First-principles data

We ran r2SCAN+rVV10 on the reaction B-O + NH3 → B-NH2 + H-O of one molecule with one B-O bond in B- and P-doped silica glass with B:P:Si = 3:2:14 (simulated as Si28B6P4O75) (at one 1.37 Å bond picked for a low transition state, with the attacked B bonded to 3 O, and the leaving O to 1 B and 1 Si at an angle of 144° to the bond, with the molecule beside it, before it reacts) (remark: the glass is a bond-switching model) and found that its atoms-in-molecules (AIM) charge on the B undergoing attack is 2.43 e, its partial charge (Bader) on the leaving O is -1.62 e, its Bader charge q of the N from the incoming molecule is -1.36 e and its Bader charge of the transferred hydrogen is 0.48 e.
We ran r2SCAN+rVV10 on the reaction B-N + H2O → B-OH + H-N of one molecule with one B-N bond in amorphous SiBCN with 8% H (modelled as Si28B24N54C8H10) (at one 1.46 Å bond picked for a low transition state, with the attacked B bonded to 2 N and 1 C, and the leaving N to 1 B and 2 Si at angles of 109° and 114° to the bond, in the product) (remark: the glass is a bond-switching model; the attacked bond doesn't fully break) and found that its atoms-in-molecules (AIM) charge on the B undergoing attack is 2.19 e, its partial charge (Bader) on the leaving N is -2.02 e, its Bader charge q of the O from the incoming molecule is -1.44 e and its Bader charge of the transferred hydrogen is 0.47 e.
When the reaction B-N + NH3 → B-NH2 + H-N of one molecule with one B-N bond in sp²-hybridized amorphous BN (at the top of the reaction barrier for one typical 1.5 Å bond, first shell of the attacked B: 3 N, of the leaving N: 3 B at 114° and 115° to the bond) is calculated with r2SCAN+rVV10 (remark: the glass is a bond-switching model; the highest of 2 saddles), the atoms-in-molecules (AIM) charge on the B undergoing attack is 2.26 e, the partial charge (Bader) on the leaving N is -2.09 e, the Bader charge q of the N from the incoming molecule is -1.63 e and the Bader charge of the transferred hydrogen is 0.48 e.
We ran r2SCAN+rVV10 on the reaction B-O + NH3 → B-NH2 + H-O of one molecule with one B-O bond in borosilicate glass (Si30B8O72 model, Si:B = 15:4) (at one 1.36 Å bond picked as typical, with the attacked B bonded to 3 O, and the leaving O to 1 B and 1 Si at an angle of 125° to the bond, before the molecule comes) (remark: the glass is a bond-switching model) and found that its atoms-in-molecules (AIM) charge on the B undergoing attack is 2.42 e and its partial charge (Bader) on the leaving O is -1.61 e.